- FeRhSe4 [P21/c]: r²SCAN AFM ordering temperature (TN) 254 K, TMF 368 K, maximum magnon velocity 14 km/s, magnon velocity (minimum) 8.1 km/s
- EuNb2O6 [Pnma]: r²SCAN+U AFM ordering temperature (TN) 1.6 K, TMF 6.6 K, Curie–Weiss temperature -5.8 K, magnon bandwidth 0.50 meV, maximum magnon velocity 0.24 km/s, magnon velocity (minimum) 0.02 km/s